orthorhombic NbPtB [No. 63], (010) slab, outermost layer Pt, subsurface Nb | r2SCAN | out-of-plane displacement of outer platinum atoms (positive away from the slab centre) 0.00 Å
trigonal SrCa2O3 [No. 164], Cl_O, Wyckoff site 1b, x = 0, y = 0, z = 0.5, growth conditions minimizing the defect formation energy | r2SCAN with HSE06 band edges | defect formation energy E^f for a mid-gap Fermi level 0.28 eV
hexagonal HfPtAl [No. 190], (10-10) slab, outermost layer Hf, subsurface Hf and 2 Pt | r2SCAN | out-of-plane displacement of outer hafnium atoms (positive away from the slab centre) -0.27 Å
monoclinic GaNbO4 [No. 12], H_i | r2SCAN with HSE06 band edges (remark: further charges may be stable) | 0–0 transition energy for hole capture starting from charge state -1 4.19 eV | Franck–Condon relaxation energy on hole trapping by the -1 charge state 2.75 eV | vertical emission energy for radiative hole capture by the -1 state 1.44 eV | emission linewidth at 300 K for hole capture by the -1 charge state 1.01 eV
orthorhombic Rb2Li14Pb3O14 [No. 71], Cr_Li, Wyckoff 8l, x/a = 0, y/b = 0.35, z/c = 0.27 | HSE06 (remark: further charges may be stable) | E(0/-2) - E_VBM 3.27 eV | E_CBM - E(0/-2) 0.16 eV
triclinic C4H14Br4N2Pb [No. 2], (001) slab, outermost layer 2 Br, subsurface 2 Pb, 2 Br, 2 H, 2 H and N, from the bulk band edges | HSE06 | ionization potential 6.39 eV
Sc(TeO3)F [Pnna], interstitial H | r2SCAN with HSE06 band edges | 0–0 transition energy for hole capture starting from charge state 0 3.19 eV | Franck–Condon relaxation energy on hole trapping by the 0 charge state 1.63 eV | mean phonon energy E_ph for capture of a hole by the 0 charge state 51 meV | lower limit on the Huang–Rhys factor for hole capture by a center of charge 0 31.9 | crossing-point barrier for nonradiative multiphonon hole capture by the center in charge state 0 0.37 eV | vertical emission energy for radiative hole capture by the 0 state 1.56 eV
Sr3SiO [Pnma], neutral Si vacancy, Si-rich | r2SCAN+rVV10 | E_form 2.95 eV
BiRu2O6 [P-31m], (10-12) surface, ending in O over Ru | r2SCAN | specific surface energy 0.89 J m⁻²
rock-salt ZrC [Fm-3m], dilute Co solute | r2SCAN (remark: it replaces C; with a chemical potential of -1.29 eV for the replaced atom) | enthalpy of solution from the pure element 3.36 eV
alpha-SnO, K_Sn | HSE06 (remark: shallow levels aren't counted) | only stable defect charge -1 e
CuMg7O8 [P4/mmm], (101) surface, ending in Mg2O2 over CuMgO2 | r2SCAN | vacuum work function 3.58 eV